First-principles data

When the gas-phase reaction Nb(CH3O)5 → Nb(CH3O)4 + CH3O is calculated with ωB97M-V//PBE0-D3(BJ) (remark: not checked against measurements), the ΔH_r(T = 298 K) is 366.8 kJ mol⁻¹.